At the DFT (r2SCAN) level, substitutional Pt on the B site in Mg3BN3 in P4/mmm, #123 (substitution level 1/8) (remark: doubtful) shows a total magnetic moment per cell of 3 Bohr magnetons. According to hybrid DFT (HSE06), substitutional Ag on the Zn site in Zn2WO4 in C2/c, #15 (substitution level 1/8) has a theoretical maximum gap around the Fermi energy of 0.835 eV and a theoretical electronic gap between occupied and empty levels of 0.000 eV. At the EAM (force field) level, Ti2PtCuAl2 in P-6m2, #187 shows a Voigt–Reuss–Hill shear modulus of 19.56 GPa, an E_VRH of 54.88 GPa, an elastic stiffness constant C11 of 128.5 GPa, an elastic stiffness constant C12 of 87.19 GPa, an elastic stiffness constant C13 of 56.21 GPa and an elastic stiffness constant C33 of 196.6 GPa. According to hybrid DFT (HSE06), the (100) facet of Ta5Mo in C2/m, #12 (film 9.8 angstroms in thickness) has a WF of 3.7 eV. According to DFT-PBEsol, Li2ZnSiSeSTe2 in P1 (remark: doubtful) has an average electron effective mass of 0.28 mₑ. According to hybrid DFT (HSE06), YWC2 in Pnma, #62 has a theoretical energy gap of 0.0 eV. At the PET-OMat-S (machine-learned potential) level, YFeSi in P4/nmm, #129 shows an E_f of -0.6 eV/atom. At the DFT-PBEsol level, CaMgInZn4 in I-4m2, #119 shows a volume of 19 Å3/atom. At the DFT (r2SCAN) level, a (010) thin film of CrPt5 (thickness: approx. 12 Å) shows a WF of 5.4 eV. At the r²SCAN+rVV10 level, NbV3Te8 in R-3m, #166 shows an E_f of -0.5 eV/atom. According to DFT (r2SCAN), a (10-11) film of Mo2O3 (about 10 Å thick) has an electronic DOS in a window of about ±0.2 eV centered on the Fermi energy of 0.322 states/eV per atom. At the DFT (r2SCAN) level, a neutral Sr vacancy (10-fold site) in Sr2B2S5 in P1, #1 (36-atom cell, chemical potentials of the pure elements) (remark: doubtful) shows a defect formation enthalpy ΔHf of 7.6 eV.